formula, case, method, remark, result
T-phase (P42/nmc) ZrO2 (110) film with 6 layers of metal ions and vacuum on both sides, "orientation referred to a 3.6 Å × 3.6 Å × 5.2 Å cell, in-plane strain εxx = εyy = +1.5%, uncovered faces, symmetry kept fixed", r2SCAN+rVV10, the same calculation in HSE06 missed its lab check; keeps its phase only while its symmetry is held; the k-mesh can miss a band edge, ionisation potential from the bulk valence band maximum averaged over the two faces 7.97 eV
T-phase (P42/nmc) Hf0.5Zr0.5O2 (110) film with 6 layers of metal ions and vacuum on both sides, "orientation referred to a 3.6 Å × 3.6 Å × 5.2 Å cell, cation planes alternately Hf and Zr, 1 surface O per 26 Å² on each face replaced with 2 F apiece", HSE06 on r2SCAN+rVV10 geometries, not checked against measurements; it may have no barrier to the lower form; only metastable; the k-mesh can miss a band edge, ionization energy (IE) on the side with the higher vacuum energy 9.05 eV; ionisation potential referenced to the lower of the two faces' vacuum levels 8.98 eV; χ (face with higher E_vac) 3.59 eV; electron affinity relative to the lower of the film's two vacuum levels 3.52 eV; calculated band gap (counting any surface states) 5.46 eV
unsupported 7-cation-layer (101) slab cleaved from ferroelectric o-HfO2 (Pca21), "bulk polarization along c, pristine surfaces", HSE06 on r2SCAN+rVV10 geometries, not checked against measurements; it may have no barrier to the lower form; only metastable; the k-mesh can miss a band edge, ionization potential of the positively poled surface 5.04 eV; ionization potential of the negatively polarized surface 7.47 eV; EA of the positively polarized surface 1.68 eV; electron affinity of the negative polar surface 4.10 eV; calculated band gap (counting any surface states) 3.36 eV